First-principles data

## Ba₂PtZnN (P4/mmm)
hybrid DFT (HSE06) results
remark: doubtful: it includes the strain energy of another functional's geometry
formation energy: -0.40 eV per atom

## LuSbS₄ (C2/c)
SevenNet-0 (machine-learned potential) results
formation energy: -0.81 eV per atom

## Ta2AlC MAX phase (P63/mmc)
hybrid DFT (HSE06) results
formation energy: -0.66 eV per atom

## hafnium triselenide (HfSe₃) (P2₁/m)
HSE06+D3(BJ) results
formation energy: -1.21 eV per atom

## Ta₆AgSn (Pm-3)
MS-PBEl results
formation energy: 0.10 eV per atom

## Lu₃ScSe₃O₄ (Amm2)
DFT-PBEsol results
formation energy: -2.79 eV per atom

## Hf3PtS3Se5 (P3m1)
r2SCAN+rVV10 results
formation energy: -1.35 eV per atom

## Mn₃AgN (P-4m2)
DFT (r2SCAN) results
formation energy: -0.33 eV per atom

## TiSiP2 (Pm)
DFT-PBEsol results
formation energy: -0.68 eV per atom

## calcium zinc oxysulfide (CaZnOS) (P6₃mc)
DFT-PBEsol results
formation energy: -1.92 eV per atom

## CoAl₂ (P4/mmm)
RPA@r2SCAN results
formation energy: -0.37 eV per atom

## Cd₃Pt₄Cu (I4/mmm)
DFT (r2SCAN) results
formation energy: -0.32 eV per atom

## Sc₂NiZn (P4/mmm)
MS0 results
formation energy: -0.45 eV per atom

## Cs₂RbZn₃H₉ (R-3m)
DFT (LDA) results
remark: doubtful: it includes the strain energy of another functional's geometry
formation energy: -0.28 eV per atom

## MoSn₂ (I4/mcm)
DFT (LDA) results
formation energy: 0.04 eV per atom

## Al2Ni3As (R-3m)
optB88-vdW results
formation energy: -0.29 eV per atom